InBAl2N4 in P-42m
functional: PBEsol
remark: without LO-TO splitting
highest Γ-point phonon frequency: 731 cm⁻¹